Simulation summary

compound & system & method & remark & mixing energy relative to isostructural HfSSe and HfSTe sheets [meV per atom] \\
\hline
Hf$_4$S$_4$Te$_3$Se & 2D sheet & PBEsol & doubtful: the cell and its end members may not have kept one structure & 1.329 \\
Hf$_4$S$_4$TeSe$_3$ & 2D sheet & PW91 & doubtful: it includes the strain energy of another functional's geometry & 0.429 \\